Simulation summary

According to PBEsol, the band of the O-H stretch of weakly hydrogen-bonded OH bonded to Si (the lower in wavenumber of 2 such; 2 modes per cell) at the reacting site before the step O-HfCl3* + Me2NNH2 → O-HfCl2(NHNMe2)* + HCl (earlier: HfCl4 binds at O-H and loses Cl as HCl) on alpha-cristobalite SiO2 (101) surface carrying 4.9 × 10¹⁴ single silanols/cm² (A_cell = 1.6 nm²) (remark: not checked against measurements; rough, from few k-points) has an IR band intensity per simulation cell (sum over both field directions parallel to the surface) of 990 km/mol.
According to rev-vdW-DF2, the band of the bend of SiH bonded to three Si (10 modes per cell) at the reacting site before the step Si-H* + Ir(acac)3 → Si-Ir(acac)2* + Hacac on dimerized Si(100) slab (2×1 reconstruction, one terminal H per dimer atom) (A_cell = 1.2 nm²) (remark: not checked against measurements) has an IR intensity per cell from the dynamic dipole normal to the surface of 1.0 km/mol.
According to rev-vdW-DF2, the band of the bend of NH bonded to two Si (the higher in wavenumber of 2 such; one mode per cell) at the reacting site before the step O-H* + SiMe3(NMe2) → O-SiMe3* + HNMe2 on β-Si3N4(0001) with surface densities of 6.0 nm⁻² for OH and 6.0 nm⁻² for NH (A_cell = 1.5 nm²) (remark: not checked against measurements) has an IR intensity per cell from the dynamic dipole normal to the surface of 10 km/mol.